Q: What does r2SCAN on r2SCAN+rVV10 geometries give for a surface Zr atom (bonded to 6 O, and to N of the adsorbate; 1.3 Å below the adsorbate-free surface's top heavy atom) beside intact adsorbed SiMe2(NMe2)2 on hydroxylated monoclinic ZrO2(-111), with 4.5 bridging OH per nm² (coverage 0.75 per nm²) (remark: a bond of the surface opens)?
A: The ground-state Bader charge of Zr is 2.65 e and the Zr Bader charge (core-hole state, incl. hole charge) is 2.68 e.